{"formula": "V2WRe2", "sg": "I4mm", "case": "no spin", "xc": "r2SCAN", "heat of formation [eV/atom]": -0.32}
{"formula": "europium iridium boride (EuIr₃B)", "sg": "Fd3̄m", "xc": "r2SCAN", "heat of formation [eV/atom]": -0.02}